Simulation summary

[r2SCAN+U] CaCrO₃ (#2): effective valence band density of states (300 K) = 2.1e+20 per cm³, energy offset ΔE to the next same-spin valence band = 0.14 eV, energy separation between the spin-up and spin-down valence-band maxima = 1.38 eV
[r2SCAN+U] Fr₂KMoF₆ (#225): nearest-neighbour Mo–F distance = 2.07 Å, nearest-neighbour K–F distance = 2.58 Å, nearest-neighbour Fr–F distance = 3.30 Å
[r2SCAN+U] K₂WF₇ (#15): hole effective mass at 14 degrees from the direction perpendicular to the bc plane = 28 m₀
[DFT-r2SCAN] LaNi₂Pt (#166): ⟨V_Bader⟩(La) = 21.9 Å3, ⟨V_Bader⟩(Ni) = 14.1 Å3, ⟨V_Bader⟩(Pt) = 24.1 Å3
[r2SCAN with spin–orbit coupling] La(SO4)(OH) (P21/c): spin splitting of the valence band = 0.00 meV, valence-band spin-splitting constant = 0.00 eV Å, conduction-band spin splitting Δ_c = 0.00 meV, k-linear conduction-band spin-splitting coefficient = 0.00 eV Å
[DFT-r2SCAN] CaOs₄Si₂ (#65): real part of the dielectric function at 633 nm = 21, ε_2 at 633 nm = 23
[DFT-r2SCAN] CoZnSn (P21/m): ⟨q_Bader⟩(Co) = -0.25 e, ⟨q_Bader⟩(Zn) = 0.12 e, ⟨q_Bader⟩(Sn) = 0.13 e
[DFT-r2SCAN] CrAl₃ (#221): heat of formation = -0.2 eV atom⁻¹; vs experiment: CrAl3 (phase not stated): formation enthalpy = -12 kcal/mol (298 K)
[DFT-r2SCAN] Ti2VB4 (Immm): plasma frequency ω_p = 3.76 eV, v_F,rms = 3.71 ×10⁵ m/s, bulk resistivity × electron mean free path = 14.0 ×10⁻¹⁶ Ω m², ω_p,min = 3.11 eV, plasma frequency along the direction where it is highest = 4.06 eV, resistivity scaling figure of merit ρλ for the best axis = 12.2 ×10⁻¹⁶ Ω m²
[DFT-r2SCAN] MoCr₄Ir (#216): Cr-projected spin moment magnitude from a calculation with spin-orbit coupling = 0.38 Bohr magnetons
[DFT-r2SCAN] LaCo3P2 (Pmmn): volume per atom = 14 Å³/atom
[DFT-r2SCAN] Ca3Au8Bi (P3m1): volume-normalised absorption cross-section of a small spherical particle in water over 400–700 nm = 23 μm²/μm³, volume-normalised absorption cross-section of a small spherical particle in water over 700–1350 nm = 4.0 μm²/μm³